rev-vdW-DF2 gives the surface reaction H2O(a) → OH(a) + H(a) on the Si termination of HfSi(210) (unit cell axes b < c < a) (remark: not checked against measurements) a ΔE_r (each adsorbed species calculated separately) of -0.54 eV.
r2SCAN+rVV10//rev-vdW-DF2 gives the reaction HfH(cyclo[CCHCHCHCH])Cp(NH)* → Hf(cyclo[CCHCHCHCH])Cp(NH)* + H* on Hf/N-terminated HfN(100) (remark: this method puts whole depositions too far uphill) a ΔE_r (each adsorbed species calculated separately) of 0.37 eV.
PBE0-D3(BJ) on r2SCAN+rVV10 geometries gives the reaction Si-O + H2 → Si-H + H-O of one molecule with one Si-O bond in densified amorphous SiO2 (at one 1.63 Å bond picked as typical, with the attacked Si bonded to 4 O, and the leaving O to 2 Si at an angle of 131° to the bond) (remark: the same calculation in r2SCAN+rVV10 missed its lab check on reaction energies; the glass is a bond-switching model) a ΔE_rxn (vs. free molecule + empty glass, negative = favourable) of 1.70 eV.
rev-vdW-DF2 on r2SCAN+rVV10 geometries gives the reaction Si-O + H2S → Si-SH + H-O of one molecule with one Si-O bond in CH2-bridged OSG (SiCOH) with CH2 at 25% of the bridging sites (modeled as Si32C16O48H32) (site selected as typical, Si–O distance 1.62 Å, first shell of 4 O for the attacked Si and 2 Si for the leaving O, Si–O–Si = 136°) (remark: the same calculation in r2SCAN+rVV10 missed its lab check on reaction energies; the glass is a bond-switching model) a ΔE_rxn (vs. free molecule + empty glass, negative = favourable) of 1.25 eV.
RPBE//rev-vdW-DF2 gives the surface reaction Al(CH3)Cl_ads → Al(CH3)_ads + Cl_ads on RuAl(110), Al/Ru termination (remark: this method puts whole depositions too far uphill) a ΔE_r (each adsorbed species calculated separately) of 0.01 eV.
r2SCAN+rVV10//rev-vdW-DF2 predicts that Co(acac)3* decomposition to Co(acac)2* and acac* over Co(0001) (acac: acetylacetonate) (remark: this method puts whole depositions too far uphill; its magnetic state may differ from rev-vdW-DF2's) has a ΔE_r (each adsorbed species calculated separately) of -0.17 eV.
r2SCAN+rVV10 gives the reaction Al-O + HF → Al-F + H-O of one molecule with one Al-O bond in amorphous phase of MgAl2O4 (one representative 1.77 Å bond forming angles of 104°, 115° and 128° at O, with 4 O ligands on the attacked Al and 1 Al and 3 Mg on the leaving O) (remark: this method missed its lab check on reaction energies; a learned potential made the glass; other bonds change too; the search is unsure in glasses with a metal; the molecule falls apart with no barrier; the attacked bond doesn't fully break) a ΔE_rxn (vs. free molecule + empty glass, negative = favourable) of -0.50 eV.
optB88-vdW//rev-vdW-DF2 predicts that reaction of adsorbed Rh(acac) with adsorbed O to give adsorbed Rh(CH3C(O)CHC(CH2)O) and adsorbed OH on Rh(100) (acac: acetylacetonate) (remark: this method puts whole depositions too far uphill) has a ΔE_r (each adsorbed species calculated separately) of -0.40 eV.